First-principles data

Within r2SCAN on HSE06 geometries, Al on Hf's site next to W on Hf's site in monoclinic HfO2 [P21/c] (charge -1, spin 1, about C1 symmetry, nucleus: Hf with 7 O at 2.03 to 2.27 Å, 3.3 Å from the atom with the most spin) (remark: hardly checked against measurements for such a metal; the isotropic part lacks core polarization) is found to have an isotropic hyperfine coupling constant of ¹⁷⁷Hf of 4.52 MHz and a ¹⁷⁷Hf dipolar HFC A_dip (A∥ = A_iso + 2A_dip) of 0.21 MHz.